HSE06 hybrid DFT run on Au5CuBi (P4/mmm), Ni substituting for Cu, 1 in 4 finished: DOS within ~0.4 eV of EF = 0.305 states/eV per atom
DFT (PBEsol) run on monoclinic Sr2Pd2Ga (C2/c), (100)-oriented surface, 9.8 Å thin film finished: E_vac − EF = 2.74 eV
SCAN run on hexagonal W2Mo3N5 (P-6m2) finished: DOS within ~0.4 eV of EF = 0.572 states/eV per atom
AM05 run on monoclinic Pt4Cu3Al (C2/m), Co_Pt defect, 1/16 substitution (remark: doubtful: it includes the strain energy of another functional's geometry) finished: substitution energy E_sub = 1.26 eV
DD-r2SCANH run on Al2B5N7 (C2) finished: calculated largest gap near EF = 5.854 eV, calculated E_gap (HOMO-LUMO) = 5.854 eV
HSE06 hybrid DFT run on rhombohedral BaNiGe2 (R-3m), (11-20)-oriented surface, 8.1 Å thin film (remark: doubtful: it includes the strain energy of another functional's geometry) finished: γ_surf = 0.71 J/m2
EV93 run on SrLaAg2Ge2 (P-3m1), (11-20) surface, 4.5 Å film finished: E_vac − EF = 2.76 eV
MS2 run on rhombohedral KRuS3 (R-3m) finished: calculated bandgap energy = 0.00 eV